crystal & case & method & remark & result \\
\hline
amorphous In-Ga-Zn oxide (In:Ga:Zn = 1:1:2) & O atom (bonded to 1 In, 1 Ga and 1 Zn; 3.91 Å from the defect) at an O vacancy (charge 0; the missing O was bonded to 1 In, 1 Ga and 1 Zn; nearest metals Ga at 1.4 Å, In at 1.8 Å, Zn at 2.4 Å, Zn at 3.2 Å and Zn at 3.3 Å) & LAK on r2SCAN geometries & such values missed their lab check; a learned potential made the glass & ¹⁷O C_Q 5.01 MHz \\
InGaZnO$_{4}$ (amorphous) & O atom (bonded to 3 In and 1 Zn; 3.54 Å from the defect) at an O vacancy holding one H (charge +1; as H on metal; the missing O was bonded to 1 In, 1 Ga and 1 Zn; nearest metals Zn at 1.9 Å, Ga at 2.0 Å, In at 2.2 Å, Ga at 2.6 Å and Ga at 2.9 Å) & r²SCAN & such values missed their lab check; a learned potential made the glass & ¹⁷O C_Q 2.28 MHz; quadrupole asymmetry parameter η 0.70 \\
amorphous oxide with a metal composition of In:Ga:Zn = 1:2:1 & O atom (bonded to 1 Ga and 2 Zn at 1.84 to 1.97 Å), defect-free, quenched sample 2 & r2SCAN with semicore states & such values missed their lab check; a learned potential made the glass & ¹⁷O C_Q 5.16 MHz \\
amorphous oxide with a metal composition of In:Ga:Zn = 1:3:6 & O atom (neighbours Zn at 1.90 Å (which has 3 O), Ga at 1.93 Å (4 O), Zn at 1.95 Å (4 O), Zn at 2.21 Å (4 O); 2.63 Å from the defect) at an O vacancy holding one H (charge +1; as H on metal; the missing O was bonded to 1 Ga and 3 Zn; nearest metals Ga at 1.7 Å, Zn at 2.1 Å, Zn at 2.4 Å, Zn at 2.8 Å and Zn at 3.3 Å) & r²SCAN & such values missed their lab check; a learned potential made the glass & ¹⁷O C_Q 3.83 MHz; quadrupole asymmetry parameter η 0.39 \\
amorphous oxide with a metal composition of In:Ga:Zn = 2:1:1 & O atom (bonded to 2 In and 2 Ga; 2.81 Å from the defect) at an O vacancy holding one H (charge +1; as H on metal; the missing O was bonded to 2 Ga and 1 Zn; nearest metals Ga at 1.8 Å, Zn at 1.9 Å, Ga at 2.6 Å, Ga at 2.7 Å and Ga at 3.7 Å) & r²SCAN & such values missed their lab check; a learned potential made the glass & ¹⁷O C_Q -2.68 MHz; quadrupole asymmetry parameter η 0.83 \\
a-InGaO (In:Ga = 3:1) & O atom (bonded to 1 In and 2 Ga; 3.45 Å from the defect) at an O vacancy (charge 0; the missing O was bonded to 1 In and 2 Ga; nearest metals Ga at 1.6 Å, Ga at 1.9 Å, In at 2.0 Å, Ga at 3.2 Å and In at 3.2 Å) & HSE06 on r2SCAN geometries & such values missed their lab check; a learned potential made the glass & ¹⁷O C_Q 6.26 MHz \\
amorphous oxide with a metal composition of In:Ga:Zn = 4:1:1 & O atom (bonded to 4 In; 2.48 Å from the defect) at an O vacancy (charge +2; the missing O was bonded to 3 In and 1 Ga; nearest metals Ga at 1.6 Å, In at 2.1 Å, In at 2.5 Å, In at 2.8 Å and In at 3.3 Å) & HSE06 on r2SCAN geometries & such values missed their lab check; a learned potential made the glass & ¹⁷O C_Q 2.62 MHz \\
amorphous In-Ga-Zn oxide (In:Ga:Zn = 3:1:1) & O atom (bonded to 1 In and 3 Zn; to 1 In and 2 Zn without the defect; 2.68 Å from the defect) at interstitial H (charge +1; as a hydroxyl; nearest metals Zn at 2.5 Å, In at 2.7 Å, Zn at 2.7 Å, In at 2.8 Å and Zn at 2.8 Å) & r²SCAN & such values missed their lab check; a learned potential made the glass & ¹⁷O C_Q 4.81 MHz; quadrupole asymmetry parameter η 0.20 \\
amorphous oxide with a metal composition of In:Ga:Zn = 1:1:4 & O atom (bonded to 1 In and 2 Ga; 2.61 Å from the defect) at interstitial H (charge -1; as H on metal; nearest metals Ga at 1.5 Å, In at 2.3 Å, Zn at 2.5 Å, Zn at 2.5 Å and Zn at 3.1 Å) & HSE06 on r2SCAN geometries & such values missed their lab check; a learned potential made the glass; usually not the lowest form at this charge; includes a lasting rearrangement of the glass & ¹⁷O C_Q 5.23 MHz \\
a-InGaO (In:Ga = 1:1) & O atom (bonded to 1 In and 2 Ga; 3.18 Å from the defect) at interstitial H (charge +1; as a hydroxyl; nearest metals Ga at 2.4 Å, In at 2.7 Å, Ga at 2.8 Å, In at 2.9 Å and In at 3.1 Å) & HSE06 on r2SCAN geometries & such values missed their lab check; a learned potential made the glass; includes a lasting rearrangement of the glass & ¹⁷O C_Q 4.14 MHz \\
In$_{2}$O$_{3}$ (amorphous) & O atom (bonded to 3 In; to 4 In without the defect; 3.72 Å from the defect) at an O vacancy (charge +2; the missing O was bonded to 4 In; nearest metals In at 2.5 Å, In at 2.6 Å, In at 2.6 Å, In at 2.8 Å and In at 3.3 Å) & LAK on r2SCAN geometries & such values missed their lab check; a learned potential made the glass & ¹⁷O C_Q 4.70 MHz \\
amorphous oxide with a metal composition of In:Ga:Zn = 3:1:2 & O atom (bonded to 2 Ga and 1 Zn; 2.79 Å from the defect) at interstitial H (charge +1; as a hydroxyl; nearest metals Zn at 2.2 Å, Ga at 2.5 Å, Ga at 2.8 Å, Zn at 2.8 Å and In at 3.0 Å) & r²SCAN & such values missed their lab check; a learned potential made the glass & ¹⁷O C_Q 4.07 MHz; quadrupole asymmetry parameter η 0.70 \\
a-InZnO (In:Zn = 1:3) & O atom (bonded to 1 In and 3 Zn at 1.99 to 2.07 Å), defect-free, quenched sample 1 & r2SCAN with semicore states & such values missed their lab check; a learned potential made the glass & ¹⁷O C_Q -2.83 MHz \\
amorphous oxide with a metal composition of In:Ga:Zn = 10:1:1 & O atom (bonded to 2 In and 2 Zn; 3.14 Å from the defect) at an O vacancy holding two H (charge 0; as two H on metals; the missing O was bonded to 2 In, 1 Ga and 1 Zn; nearest metals Ga at 2.2 Å, Zn at 2.2 Å, In at 2.2 Å, In at 2.3 Å and In at 3.6 Å) & HSE06 on r2SCAN geometries & such values missed their lab check; a learned potential made the glass & ¹⁷O C_Q 3.04 MHz \\
amorphous In-Ga-Zn oxide (In:Ga:Zn = 1:3:2) & O atom (bonded to 1 Ga and 2 Zn; 3.56 Å from the defect) at interstitial H (charge +1; as a hydroxyl; nearest metals Ga at 2.4 Å, Ga at 2.5 Å, Ga at 2.5 Å, Ga at 2.7 Å and In at 3.2 Å) & HSE06 on r2SCAN geometries & such values missed their lab check; a learned potential made the glass & ¹⁷O C_Q 5.40 MHz \\
a-GaZnO (Ga:Zn = 1:1) & O atom (bonded to 1 Ga and 3 Zn; 3.00 Å from the defect) at interstitial H (charge +1; as a hydroxyl; nearest metals Zn at 2.3 Å, Zn at 2.4 Å, Zn at 2.5 Å, Zn at 2.8 Å and Zn at 3.2 Å) & HSE06 on r2SCAN geometries & such values missed their lab check; a learned potential made the glass & ¹⁷O C_Q 3.42 MHz \\